First-principles data

wurtzite GaN, hydrogen at an interstitial site neighboring a calcium atom occupying a gallium lattice site (H_i–Ca_Ga), ground-state structure at each charge state q by HSE06 (remark: not checked against measurements) → formation energy change ΔE_form at the VBM for defect charge +1 and a -1.5% hydrostatic change in cell volume 260 meV, formation energy change ΔE_form at the VBM for defect charge +1 and a +1.5% hydrostatic change in cell volume -256 meV, change in defect formation energy at -1% strain under uniaxial stress along [100] for charge state +1, most favorable orientation, Fermi level at the VBM 135 meV, change in defect formation energy at +1% strain under uniaxial stress along [100] for charge state +1, most favorable orientation, Fermi level at the VBM -79 meV
4H-SiC (P63mc), As on Si's site next to interstitial C, in its lowest form at each charge by HSE06 (remark: not checked against measurements) → formation energy change ΔE_form at the VBM for defect charge -1 and a -1.5% hydrostatic change in cell volume 313 meV, formation energy change ΔE_form at the VBM for defect charge -1 and a +1.5% hydrostatic change in cell volume -306 meV, ΔE_form (-2% biaxial strain, (001) plane, q = -1, E_F at VBM) 842 meV, ΔE_form (+2% biaxial strain, (001) plane, q = -1, E_F at VBM) -1059 meV, change in defect formation energy at -1% strain under uniaxial stress along [100] for charge state -1, most favorable orientation, Fermi level at the VBM -57 meV, change in defect formation energy at +1% strain under uniaxial stress along [100] for charge state -1, most favorable orientation, Fermi level at the VBM -318 meV
monoclinic HfO2, titanium atom occupying a hafnium lattice site neighboring a sulfur atom occupying an oxygen lattice site (TiHf–SO), ground-state structure at each charge state q by HSE06 (remark: the supercell may bias an open shell's anisotropy; not checked against measurements) → formation energy change ΔE_form at the VBM for defect charge -2 and a -1.5% hydrostatic change in cell volume 112 meV, formation energy change ΔE_form at the VBM for defect charge -2 and a +1.5% hydrostatic change in cell volume -103 meV, ΔE_form (-2% biaxial strain, (001) plane, q = -2, E_F at VBM) 737 meV, ΔE_form (+2% biaxial strain, (001) plane, q = -2, E_F at VBM) -636 meV, formation energy change ΔE_form at the VBM for defect charge -2 (uniaxial stress ∥ [100], -1% strain) 93 meV, formation energy change ΔE_form at the VBM for defect charge -2 (uniaxial stress ∥ [100], +1% strain) -97 meV
wurtzite AlN (P6_3mc, hexagonal), magnesium atom occupying an aluminum lattice site neighboring a beryllium atom occupying an aluminum lattice site (MgAl–BeAl), ground-state structure at each charge state q by HSE06 (remark: not checked against measurements) → formation energy change ΔE_form of the defect in charge state 0 for a -1.5% hydrostatic change in cell volume 72 meV, formation energy change ΔE_form of the defect in charge state 0 for a +1.5% hydrostatic change in cell volume -81 meV, strain-induced shift in formation energy under -2% in-plane biaxial strain on (001), charge state q = 0 43 meV, strain-induced shift in formation energy under +2% in-plane biaxial strain on (001), charge state q = 0 -117 meV, change in defect formation energy at -1% strain under uniaxial stress along [100] for charge state 0, most favorable orientation -11 meV, change in defect formation energy at +1% strain under uniaxial stress along [100] for charge state 0, most favorable orientation -35 meV
theta-Al2O3 (C2/m, monoclinic), aluminum vacancy neighboring a hafnium atom occupying an aluminum lattice site (VAl–HfAl), ground-state structure at each charge state q by HSE06 (remark: the spin is unsure; the supercell may bias an open shell's anisotropy; not checked against measurements) → formation energy change ΔE_form of the defect in charge state 0 for a -1.5% hydrostatic change in cell volume 128 meV, formation energy change ΔE_form of the defect in charge state 0 for a +1.5% hydrostatic change in cell volume -130 meV, strain-induced shift in formation energy under -2% in-plane biaxial strain on (001), charge state q = 0 250 meV, strain-induced shift in formation energy under +2% in-plane biaxial strain on (001), charge state q = 0 -362 meV, formation energy relative to the unstrained crystal at -1% strain under [100] uniaxial stress, defect charge 0 198 meV, formation energy relative to the unstrained crystal at +1% strain under [100] uniaxial stress, defect charge 0 -193 meV
beta-Ga2O3 (C2/m, monoclinic), oxygen interstitial neighboring a hafnium atom occupying a gallium lattice site (O_i–Hf_Ga), ground-state structure at each charge state q by HSE06 (remark: not checked against measurements) → formation energy change ΔE_form at the VBM for defect charge +1 and a -1.5% hydrostatic change in cell volume 256 meV, formation energy change ΔE_form at the VBM for defect charge +1 and a +1.5% hydrostatic change in cell volume -246 meV, ΔE_form (-2% biaxial strain, (001) plane, q = +1, E_F at VBM) 446 meV, ΔE_form (+2% biaxial strain, (001) plane, q = +1, E_F at VBM) -308 meV, formation energy change ΔE_form at the VBM for defect charge +1 (uniaxial stress ∥ [100], -1% strain) 26 meV, formation energy change ΔE_form at the VBM for defect charge +1 (uniaxial stress ∥ [100], +1% strain) -21 meV
zinc blende GaAs, gallium interstitial (Ga_i), ground-state structure at each charge state q by HSE06 → formation energy change ΔE_form at the VBM for defect charge +1 and a -1.5% hydrostatic change in cell volume 144 meV, formation energy change ΔE_form at the VBM for defect charge +1 and a +1.5% hydrostatic change in cell volume -138 meV, ΔE_form (-2% biaxial strain, (001) plane, q = +1, E_F at VBM) 304 meV, ΔE_form (+2% biaxial strain, (001) plane, q = +1, E_F at VBM) -71 meV, formation energy change ΔE_form at the VBM for defect charge +1 (uniaxial stress ∥ [110], -1% strain) 112 meV, formation energy change ΔE_form at the VBM for defect charge +1 (uniaxial stress ∥ [110], +1% strain) -20 meV